First-principles data

crystal; symmetry; case; method; average volume per atom [Å³ per atom]
Au4PtY; F-43m; -; r2SCAN meta-GGA; 19.0
HfCr3C2N2; C2/m; -; HISS; 9.1
ZnRu6Fe; P4/mmm; -; DFT (PBEsol); 13.0
Mg2Ti4CN; P-3m1; -; r2SCAN meta-GGA; 15.0
ordered Hf0.5Zr0.5O2; P-4m2; -1.2% (001) biaxial strain; PET-OMat-S (machine-learned potential); 11.2
Ag2CaLi2P2; R-3m; -; r2SCAN meta-GGA; 17.4
ZnCdCa2O2S2; P3m1; -; LDA+U; 17.1
V2Ag2MgBaO8; P-3; -0.8% axial strain in the [0001] direction; PET-OMat-S (machine-learned potential); 14.2